Simulation summary

tetragonal Li₂HgO₂ (lithium mercury oxide) (I4/mmm), (110) face; band alignment in G0W0 (on r2SCAN's bands); ionization energy (G0W0): 6.59 eV; electron affinity χ of the lowest-energy surface from G_0W_0: 4.32 eV
cubic LiPt₂Al intermetallic (Fm-3m); DFT-PBE; volume per atom: 13.6 Å^3/atom
Te–Sn in 15 µm of silicon, doped to 1e16 cm⁻³; VASP (PBE, full mesh); energy of the first level measured from the valence-band edge: 0.551 eV; last level's depth below the conduction band minimum: 0.334 eV; log10 of the current density in the dark: -18.0 A/cm²
tetragonal Ca₂MgH₂O₂ (I4/mmm); r2SCAN+rVV10; density ρ: 2.58 g/cm³; decomposition energy ΔEd (compound minus competing phases): 195 meV/atom; cohesive energy (E_coh): 4.28 eV/atom
monoclinic CsAgCu₂S₂ (cesium silver copper sulfide) (C2/m); DFT-r2SCAN; magnetic moment per atom: 0.00 μ_B/atom
tetragonal NaInF₄ (sodium indium fluoride) (I4₁/amd); DFT-r2SCAN; density ρ: 4.95 g/cm³; decomposition energy ΔEd (compound minus competing phases): 6 meV/atom; cohesive energy (E_coh): 4.03 eV/atom
monoclinic NbSe₂Br₂ (001) (C2/m); band alignment in G0W0 (on r2SCAN's bands); ionization energy (G0W0): 6.13 eV; electron affinity χ of the lowest-energy surface from G_0W_0: 4.11 eV
orthorhombic La₂Ni₂In intermetallic (Cmmm), (041) face, no spin; DFT-r2SCAN; surface energy: 0.87 J/m^2